DFT results

With DFT (LDA), we obtain for ordered Ga0.4In0.2Al0.4N (R3m, #160) ((0001) in-plane biaxial strain of -1%) a strain normal to the (0001) plane of 0.350 %. With WC, we obtain for Cs2NO6P (Pm, #6) ((100) in-plane biaxial strain of -2%) a mean electron effective mass of 1.17 m_e. Calculations on In4Te2SeS (P3m1) with PBE+D3(BJ) yield a lattice constant a of 4.136 Å, a lattice constant c of 16.71 Å, a density of 5.539 g/cm³ and a mean distance to the nearest neighbour of 2.715 Å. Calculations on CHf5N5Nb (P3m1, #156) with PET-OMat-S (machine-learned potential) yield a shear modulus (Hill average) of 145.0 GPa, a Young's modulus (Hill average) of 365.5 GPa, an elastic constant C11 of 438.7 GPa, an elastic constant C12 of 151.1 GPa, an elastic constant C13 of 176.7 GPa and an elastic constant C33 of 405.1 GPa.